{"compound": "zinc-blende BN", "system": "V_N-Mg_B associate, charge +1, spin 1/2, about C3v symmetry, nucleus: N with 4 B at 1.48 to 1.61 Å, 1.48 Å from the atom with the most spin, mean of 3 alike", "method": "HSE06", "¹⁴N A-tensor eigenvalue of smallest magnitude [MHz]": -1.02, "¹⁴N A-tensor eigenvalue of intermediate magnitude [MHz]": -1.21, "¹⁴N HFC tensor principal value of greatest magnitude [MHz]": 3.04, "core-polarization contribution to the ¹⁴N isotropic hyperfine coupling constant [MHz]": -0.95}
{"compound": "gas-phase reaction between TiCl4 and SiHCl yielding the insertion product Ti(SiHCl2)Cl3", "method": "PW6B95-D3(BJ)//ωB97X-D3(BJ)", "remark": "the same calculation in ωB97M-V missed its lab check on transition metals' reaction enthalpies", "enthalpy of reaction at 298 K [kJ/mol]": -127.7}
{"compound": "4H-SiC", "system": "point defect Au_i, 4H polytype, charge -1, on the Si site with 4 C at 1.88 to 1.89 Å, atom: C with 3 Si at 1.81 to 1.82 Å and 1 Au at 2.07 Å, 2.1 Å from the defect", "method": "r2SCAN ΔSCF", "remark": "such values missed their lab check", "ΔEB(C 1s) relative to the same site in the perfect lattice [eV]": -1.23, "C 1s core-level binding energy shift relative to the average over C sites in the perfect crystal [eV]": -1.25, "C 1s initial-state CLS vs. the equivalent site in defect-free bulk [eV]": -1.06, "final-state term of the C 1s CLS (referenced to the equivalent site in the defect-free bulk) [eV]": -0.17}
{"compound": "Ru1 Ti1", "space_group": "Pm-3m", "system": "vacancy-assisted niobium migration, Ru sublattice, paired with V_Ru, rich limits at the elemental references or the onset of spontaneous vacancy formation, other compounds not considered", "method": "optB86b-vdW on r2SCAN geometries", "remark": "the same calculation in r2SCAN missed its lab check; a structure wasn't relaxed in its final electronic state; an upper bound; diffusion in real samples may be far faster", "activation energy for diffusion including vacancy formation in the ruthenium-rich limit [eV]": 6.76, "activation energy for diffusion including vacancy formation in the titanium-rich limit [eV]": 5.23}